With r²SCAN+rVV10//rev-vdW-DF2, we obtain for HCOOH* → COOH* + H* on Cp-precovered Mo(321) (2.4 Cp/nm²) (surface cell area 1.67 nm²) (remark: the same calculation in rev-vdW-DF2 missed its lab check on clean surfaces' barriers; the layer has a lower arrangement that the search missed; the barrier may be far too high, as the path may not begin at the reactant's lowest pose; any barrier to entering the layer is left out) an energy of the activated complex relative to the reactant in the gas phase of -1.28 eV.